First-principles data

At the r2SCAN+SOC level, the (010) facet of Ti4Mo (space group P21/m) (t_film = 8.7 Å) shows a workfunction of 4.21 eV.
According to r²SCAN, MgYPd (space group P-62m) has an a of 7.435 Å, a lattice constant c of 4.069 Å, a density of 5.616 g cm⁻³, an average nearest-neighbor distance ⟨dNN⟩ of 2.858 Å and a shortest nearest-neighbor distance of 2.723 Å.
According to HSE06, the (100) facet of In2PAs (space group Pmn21) (t_film = 6.3 Å) has an ionisation energy of 5.46 eV.
According to TM, the (110) surface of ScCr2Te4 (space group C2/m) (11.3 Å film) has a total magnetic moment per atom of 1.00 μB per atom.
At the GGA-PBEsol level, v_Zn^{0} (next to 12 Zn) in Zn7Al (space group Fm-3m) (Al-rich environment, 32 atoms per supercell) (remark: doubtful) shows an energy of formation of 0.49 eV.
According to MACE-MPA-0 (machine-learned potential), Ni5Ag3 (space group Fmmm) has a cell volume per atom of 13.5 Å³ per atom.
According to HSE06, v_Sc^{0} (site 3 of 3) in Sc3HfSn2C2 (space group P3m1) (cell size N_atoms = 32) has a DOS near EF (about ±0.4 eV) of 0.285 states/eV per atom.
At the r²SCAN level, v_Cu^{0} (5-fold site) in Ca2Cu3NiAs4 (space group P-4m2) (cell size N_atoms = 30) shows a mean outward relaxation of the nearest neighbours around the defect of -0.093 Å and a largest host-atom relaxation distance of 0.139 Å.
At the GGA-PBEsol level, the (100) facet of K2NaScF6 (space group I4/m) (t_film = 8.9 Å) shows an electron affinity (EA) of 1.81 eV.
At the HSE06 level, Fe7Pt6Pd (space group P4/mmm) (remark: doubtful: the cell isn't fully relaxed) shows an enthalpy of formation of -0.50 eV per atom.
At the LDA level, the (100) facet of RbSrSb (space group P4/nmm) (t_film = 11.2 Å) (remark: doubtful: it includes the strain energy of another functional's geometry) shows a surface energy of 0.38 J/m2.
According to MACE-MPA-0 (machine-learned potential), Ti2V2Mn (space group I4/mmm) has a lowest Γ-point phonon frequency excluding acoustic modes (imaginary reported as negative) of 90.45 cm-1.
At the PET-OMAD-S (machine-learned potential) level, Hf2MoIn (space group P4/mmm) (remark: without LO-TO splitting) shows an ω_max(Γ) of 201 cm-1.
At the AM05 level, TaV2Fe3 (space group P4/mmm) shows a DOS near EF (about ±0.4 eV) of 1.081 states/eV per atom.
According to MS-PBEl, Cu3AsS4 (space group P-43m) (remark: doubtful: the average over energy may be far from the value at the Fermi level itself, and can even change the other way) has a DOS near EF (about ±0.4 eV) of 0.347 states/eV per atom.
According to HSE06+D3(BJ), BiInTe3 (space group P-1) has a calculated max. energy gap near EF of 0.779 eV and a calculated highest occupied to lowest unoccupied eigenvalue gap of 0.779 eV.
At the r2SCAN+SOC level, the (0001) surface of AuAl (space group P63/mcm) (9.5 Å film) shows a workfunction of 4.74 eV.
According to r²SCAN, Ag_Mg in BaMgZn2 (space group R-3m) (25% Ag doping) has a DOS near EF (about ±0.4 eV) of 0.636 states/eV per atom.
At the PET-MAD-S 1.6 (machine-learned potential) level, Mg2Zn3Se5 (space group I-4m2) shows an isotropic shear modulus μ (Hill approximation) of 23.84 GPa, an E_VRH of 62.51 GPa, an elastic constant C11 of 93.94 GPa, an elastic constant C12 of 25.14 GPa, an elastic constant C13 of 45.35 GPa and an elastic constant C33 of 76.63 GPa.
According to r2SCAN+D3(BJ), the (010) facet of Ga (space group Cmcm) (t_film = 16.0 Å) has a surface energy of 0.91 J/m2. In the lab, Ga (Cmce) shows a mean surface energy of 0.77 J/m² (293 K).
According to HSE06, Zn_Ni in 2H-BaNiO3 (space group P63/mmc) (site fraction 1/6) has an a of 5.656 Å, a lattice constant c of 4.829 Å, a mean distance between the dopant and its 6 nearest neighbours of 1.981 Å and a change in average atomic volume of 1.516 %.
According to HSE06, a (100) film of ZrCoPt2 (about 8 Å thick ({110} on the underlying tetragonal axes), with Ni for the outermost Co) has a DOS near EF (about ±0.2 eV) of 0.379 states/eV per atom, a spin polarisation of the electronic states near the Fermi level of -34.46 % and a largest local spin magnetic moment μ_spin of 2.106 μB.
According to r2SCAN+rVV10, the (10-10) facet of Ni3Cu5In4 (space group P-3m1) (t_film = 3.7 Å) has a DOS near EF (about ±0.2 eV) of 0.351 states/eV per atom.
According to HISS, Sr_Cs (5-fold site) in Cs3MnO3 (space group P1) (site fraction 1/12) has a calculated max. energy gap near EF of 2.429 eV, a calculated highest occupied to lowest unoccupied eigenvalue gap of 1.104 eV, a total spin moment ms of the cell of 1 μB and a largest local spin magnetic moment μ_spin of 3.376 μB.
According to GGA-PBEsol, the (110) facet of Hf5MnFe4 (space group P4/mmm) (t_film = 4.4 Å) has a total magnetic moment per atom of 0.48 μB per atom.
At the MACE-MPA-0 (machine-learned potential) level, Os_Fe in tetragonal FeSi2 (site fraction 1/8) shows a substitution energy of 0.50 eV.
According to optPBE-vdW, Ti_In in In2SSe2 (space group I41md) (site fraction 1/12) has a calculated max. energy gap near EF of 1.064 eV and a calculated highest occupied to lowest unoccupied eigenvalue gap of 0.000 eV.
According to MVS, an isolated sheet of SnMoSe3Te (space group Pm) (number of layers: 2) has a DOS near EF (about ±0.2 eV) of 0.403 states/eV per atom.
At the r²SCAN level, CoPd2Se4 (space group C2/m) shows a mean separation ⟨d⟩ between palladium and its 7 closest neighbors of 2.644 Å and a mean separation ⟨d⟩ between cobalt and its 7 closest neighbors of 2.504 Å.
According to r2SCAN+rVV10, Au_Rh (site 1 of 2) in Ti6Rh7Al16 (space group Fm-3m) (site fraction 1/7) has a substitution energy of 1.02 eV.
At the r²SCAN level, BaRhPt2Ga4 (space group R-3m) shows an a of 4.266 Å and a lattice constant c of 29.21 Å.
At the GGA-PBEsol level, the (11-20) facet of HgGa4P4Se (space group R3m) (t_film = 3.9 Å) shows an electron affinity (EA) of 4.00 eV.